Formula & Space group & Case & Theory & Remark & Hole conductivity effective mass (directional harmonic mean) [mₑ] & Highest spin moment of any atom [μB] & Total energy per atom referenced to zero strain [meV per atom] & σ (uniaxial, tension positive) [GPa] \\
\hline
CsFeS$_{2}$ & Immm & under uniaxial strain of +1.5% in the [010] direction, other dimensions fixed & PBE & doubtful: it relaxed to a cell whose proportions differ from the given one's by over 8% & 1.882 & 2.698 & 0.652 & 0.448 \\